Crystal & Functional & Remark & Standard deviation over sites beside voids of the effective correlation energy U [eV] \\
\hline
interstitial O₂ molecule in amorphous In-Ga-Zn oxide (In:Ga:Zn = 4:2:3) & HISS & a learned potential made the glass; not checked against measurements, and a related check on crystals missed & 0.23 \\
an interstitial O2 molecule in amorphous In-Ga-Zn oxide (In:Ga:Zn = 1:1:2) & HSE06 (relaxed in HSE06) & a learned potential made the glass; not checked against measurements, and a related check on crystals missed & 0.40 \\
interstitial molecular O₂ in amorphous indium gallium oxide (In:Ga = 1:2) & r²SCAN & a learned potential made the glass; not checked against measurements, and a related check on crystals missed & 0.28 \\
amorphous Ga₂O₃ containing one interstitial O₂ molecule & DD-PBE0 & a learned potential made the glass; not checked against measurements, and a related check on crystals missed & 0.63 \\
an interstitial O2 molecule in amorphous Ga-Zn oxide (Ga:Zn = 1:5) & DD-PBE0 & a learned potential made the glass; not checked against measurements, and a related check on crystals missed & 0.27 \\